Calculated properties

Task: estimate the HSE06 on r2SCAN geometries result for an In atom (bonded to 4 O; 3.10 Å from the defect) at an O vacancy holding two H (charge 0; as two H on metals; the missing O was bonded to 2 In and 1 Ga; nearest metals Ga at 1.9 Å, In at 2.1 Å, In at 2.2 Å, Ga at 3.6 Å and In at 3.7 Å) in amorphous In-Ga-O with In:Ga = 1:1 (remark: such values missed their lab check, which had only other elements; a learned potential made the glass).
Answer: QCC C_Q for In-115 -355 MHz

Q: What does rev-vdW-DF2 give for Al in place of one Mo atom in the top plane of the Mo(111) surface (remark: this method missed its lab check on pure metals)?
A: The E_f(Al_Mo) with respect to solid Al and Mo is -1.35 eV and the energy change on moving the impurity to this site from an equivalent site 5.2 Å below the surface is -1.27 eV.

Q: What does r2SCAN+rVV10 give for the band of the symmetric N-C stretch of CH3 bonded to N (mixed with the rock of CH3 bonded to N; 3 modes per cell) at the reacting site after the step O-H* + Hf(NMe2)4 → O-Hf(NMe2)3* + HNMe2 on Ge(100)-2×1 saturated with one OH and one H per dimer (OH groups aligned on one side of the row) (1.3 nm² supercell) (remark: the product may have lower forms)?
A: The average interatomic distance in the bonds that stretch is 1.451 Å, the interatomic force constant along the bond axis, from the Cartesian Hessian is 20.2 eV/Å² and the fraction of the band's vibrational character from the assigned motion is 52 %.

Task: estimate the r2SCAN result for an O atom (bonded to 1 In, 1 Ga and 2 Zn; 3.20 Å from the defect) at an O vacancy (charge +2; the missing O was bonded to 1 In and 3 Zn; nearest metals Zn at 2.0 Å, Zn at 2.3 Å, In at 2.4 Å, Zn at 2.6 Å and Zn at 3.3 Å) in amorphous indium gallium zinc oxide with an atomic ratio of In:Ga:Zn = 1:1:4 (remark: not checked against measurements; a learned potential made the glass; without the cell's charged background, about 0.2 eV higher per unit of positive charge; with the core hole its sign may differ).
Answer: O 1s binding energy shift in the initial-state approximation, relative to the O mean in the pristine film 0.19 eV and initial-state O 1s core-level shift (CLS) from the same atom's binding energy in the pristine structure 0.36 eV

Q: What does PBEsol give for CaCu5-type YCu5 (r2SCAN-optimized geometry)?
A: The average Fermi velocity is 6.58 ×10⁵ m/s.

Q: What does r2SCAN on HSE06 geometries give for a silicon–carbon divacancy (Vac(Si)–Vac(C)) in 3C-SiC (3C polytype, charge -1, spin 1/2, about Cs symmetry, nucleus: C with 3 Si at 1.79 to 1.80 Å, 3.3 Å from the atom with the most spin, mean of 2 alike) (remark: in a test radical the isotropic part was over 25% off the all-electron value)?
A: The isotropic HFCC for ¹³C is 34.7 MHz and the dipolar ¹³C hyperfine coupling constant T (A∥ = a_iso + 2T) is 8.30 MHz.

Q: What does RPBE on r2SCAN geometries give for titanium diffusing interstitially in cubic C1 Ta1 [Fm-3m, no. 225] (remark: not checked against measurements)?
A: The migration energy for three-dimensional diffusion is 0.64 eV and the solution energy at the highest saddle point, relative to bulk Ti is 9.45 eV.

Task: estimate the harmonic transition-state theory on RPBE//rev-vdW-DF2 result for SiCl(ads) + H(ads) → HCl(ads) + Si(ads) on Si-terminated NiSi2(111).
Answer: log10 k_fwd (s⁻¹ per site, unit coverages) at 200 °C 0.3, log10 k_fwd (s⁻¹ per site, unit coverages) at 300 °C 2.5, log10 k_fwd (s⁻¹ per site, unit coverages) at 400 °C 4.1 and 300 °C reverse rate constant per site at unit coverages, log10(k/s⁻¹) 7.3